First-principles data

At the r²SCAN level, a defect pair of an O-on-S substitution and a Ti-on-Mo substitution in 2H-MoS$_2$ (polytype 2H, measured unit-cell dimensions, charge q = -2) (remark: such values missed their lab check, which had only other elements) shows a S 2p initial-state CLS (binding-energy scale, perfect-crystal reference) of one atom at a distance of 2.4 Å from the defect centre of -1.40 eV, an initial-state Mo 3d core-level binding-energy shift relative to the perfect crystal, averaged over 2 atoms 2.4 Å from the defect center of -0.73 eV, an initial-state S 2p core-level binding-energy shift relative to the perfect crystal, averaged over 2 atoms 2.6 Å from the defect center of -1.38 eV, an initial-state S 2p core-level binding-energy shift relative to the perfect crystal, averaged over 2 atoms 3.2 Å from the defect center of -1.35 eV, an initial-state Mo 3d core-level binding-energy shift relative to the perfect crystal, averaged over 2 atoms 3.4 Å from the defect center of -0.95 eV and an initial-state S 2p core-level binding-energy shift relative to the perfect crystal, averaged over 2 atoms 3.4 Å from the defect center of -0.82 eV. According to r²SCAN, a defect pair of a Na-on-Zn substitution and a S vacancy defect in zincblende ZnS (F$\bar{4}$3m, #216) (in the q = +1 charge state) (remark: such values missed their lab check, which had only other elements) has an initial-state S 2p core-level binding-energy shift relative to the perfect crystal, averaged over 3 atoms 3.2 Å from the defect center of -0.40 eV, an initial-state Zn 2p core-level binding-energy shift relative to the perfect crystal, averaged over 3 atoms 3.4 Å from the defect center of 1.15 eV, an initial-state S 2p core-level binding-energy shift relative to the perfect crystal, averaged over 6 atoms 3.9 Å from the defect center of 0.58 eV and an initial-state S 2p core-level binding-energy shift relative to the perfect crystal, averaged over 3 atoms 4.6 Å from the defect center of 0.66 eV.